First-principles data

- Pb2VOF6 (space group C2/c): r²SCAN+U m_h* (9° from a*) 8.9 m_0, hole effective mass at 9° from the c axis 24 m_0
- Co2Ni9Zn (space group P4/mmm): r2SCAN modulus of rigidity 96.2 GPa, Young's modulus of elasticity 250 GPa, Poisson's ratio σ 0.30, theoretical density 9.17 g/cc, hydrostatic bulk modulus 208 GPa, Ranganathan–Ostoja-Starzewski anisotropy index 1.2
- YPd6Sn (space group P4/mmm, #123): r2SCAN real part of the dielectric function at 633 nm 1.1, ε″(633 nm) 29
- LaMn2C2 (space group I4/mmm, #139): r2SCAN zz component of the La electric-field-gradient tensor in its principal axis system -17.9 ×10²¹ V/m², EFG asymmetry (La) 0.00, magnitude of C_Q(La) 89.0 MHz, highest La NQR frequency 19.1 MHz, zz component of the Mn electric-field-gradient tensor in its principal axis system 5.00 ×10²¹ V/m², EFG asymmetry (Mn) 0.00
- ordered ZnSnSb1.5P0.5 (space group C2, #5): HSE06 calculated energy band gap 0.64 eV
- NbWB (space group Cmcm, #63): r2SCAN DOS at the Fermi level (SOC included) 0.27 per eV per atom, SOC-corrected cohesive energy 7.26 eV atom⁻¹
- Mg3Ga8 (space group C2/m): r2SCAN (remark: metallic, and in good metals electrons carry most of the heat) B/G 3.76, longitudinal sound velocity v_L 3.87 km/s, transverse sound velocity 1.72 km/s, mean sound velocity v_m 1.94 km/s, Θ_D 219 K, κ_min 0.58 W/(m·K)
- SrEuCu2S2F2 (space group P4mm, #99): r2SCAN electron density-of-states effective mass 0.22 m_0, effective density of states for electrons at T = 300 K 2.6e+18 cm⁻³, energy distance to the next-lowest conduction band with the same spin orientation 0.43 eV, separation between the spin-up and spin-down conduction band minima 0.19 eV, hole density-of-states effective mass 29 m_0, effective density of states at the valence band edge at 300 K 3.8e+21 cm⁻³
- YPd4CuAl2 (space group R-3m, #166): r2SCAN lightness in the CIE L*a*b* color space 79, a* value 5, CIE b* 6, chroma (C*_ab) 8
- La5Pd2Au (space group I4/mcm): r2SCAN net spin moment 0.18 μ_B/atom
- V6MoGe (space group Cmmm, #65): r2SCAN modulus of rigidity 70.1 GPa, Young's modulus of elasticity 188 GPa, Poisson's ratio σ 0.34, theoretical density 7.27 g/cc, hydrostatic bulk modulus 202 GPa, Ranganathan–Ostoja-Starzewski anisotropy index 0.03
- Li2BiIO6 (space group R-3): r2SCAN electron density-of-states effective mass 1.7 m_0, effective density of states for electrons at T = 300 K 5.6e+19 cm⁻³, energy difference between the first and second conduction bands 2.43 eV, effective mass (holes) 1.6 m_0, hole density-of-states effective mass 3.9 m_0, effective density of states at the valence band edge at 300 K 1.9e+20 cm⁻³
- LuRhIn (space group Pnma, #62): r2SCAN imaginary part of the interband dielectric function at 0.5 eV 65, imaginary part of the interband dielectric function at 0.75 eV 46, imaginary part of the interband dielectric function at 1 eV 33, imaginary part of the interband dielectric function at 1.25 eV 27, imaginary part of the interband dielectric function at 1.5 eV 24, imaginary part of the interband dielectric function at 2 eV 16
- SrPtP2 (space group Cmcm): r2SCAN absorption cross section per particle volume (C_abs/V) for a small sphere immersed in water, 400 to 700 nm 11 μm²/μm³, absorption cross section per particle volume (C_abs/V) for a small sphere immersed in water, 700 to 1350 nm 3.5 μm²/μm³
- Li3CrPu2S6 (space group C2/m, #12): r2SCAN formation enthalpy -1.66 eV atom⁻¹
- Y3RuAu2 (space group P4/mmm, #123): r2SCAN Y–Ru nearest-neighbor distance 2.97 Å, Y–Au nearest-neighbor distance 3.09 Å
- ScMn2BC (space group Cmcm, #63): r2SCAN net spin moment 0.00 μ_B/atom
- GdIr3B2 (space group P6/mmm): r2SCAN imaginary part of the interband dielectric function at 3 eV 16, imaginary part of the interband dielectric function at 5 eV 11
- BaAg2SnTe3S (space group P1): r²SCAN+rVV10 m_e* (14° from [001]) 0.26 m_0, effective electron mass at 24° to the [1−10] direction 0.40 m_0, electron effective mass at 16° from the normal to the ac plane 0.54 m_0
- Li3Pb2PaS6 (space group C2/m, #12): r2SCAN E(VB) − E(VB−1) 0.78 eV
- Ga2TaSbO8 (space group Cmmm): r²SCAN shifted to the HSE06 gap refractive index extrapolated to infinite wavelength 2.02, optical permittivity ε_opt 4.09, real part of the complex refractive index at 589 nm 2.06, optical birefringence (λ → ∞) 0.150, birefringence at 589 nm 0.160, Abbe's number 35
- Ba7Pt5 (space group C2/m): r2SCAN C46 1.0 GPa
- NaCl-type tin monotelluride: GW (G0W0 from HSE06) calculated smallest direct band-gap energy E_g,dir 0.22 eV, QP weight at the VBM 0.77, Z(CBM) 0.77; vs observed: band gap 0.18 eV (NaCl type, at L)
- Mo2IrB2 (space group P4/mbm, #127): r2SCAN number of electrons in occupied 4d states per Mo atom 5.1, centre of gravity of the occupied Mo 4d states with respect to the Fermi energy -3.42 eV, number of electrons in occupied 5d states per Ir atom 7.7, centre of gravity of the occupied Ir 5d states with respect to the Fermi energy -4.26 eV, number of electrons in occupied 2p states per B atom 2.5, centre of gravity of the occupied B 2p states with respect to the Fermi energy -4.89 eV